First-principles data

We ran rev-vdW-DF2 on subsurface fluorine occupying an interstitial position in W(100) (1.2 F atoms/nm², lowest-energy site within 2.15 Å below the surface) and found that its F height above the topmost atoms of the clean surface is -2.48 Å, its closest fluorine–tungsten contact distance is 2.06 Å and its Bader effective charge of F is -0.83 e.